strontium calcium zirconium oxide SrCaZr2O6 in P4/mmm by LDA => calculated minimum direct band gap 3.530 eV
SiC3 in P-4m2 by PBE => VRH shear modulus G 260.1 GPa, Young's modulus (Voigt–Reuss–Hill average) 593.5 GPa, C11 630.0 GPa, C12 21.69 GPa, C13 132.2 GPa